Crystal, Symmetry, Theory, Computed bandgap [eV]
Hf3SiO8, I-42m, HSE06, 6.30
Ti5Cu3Al2, P3m1, r²SCAN, 0.00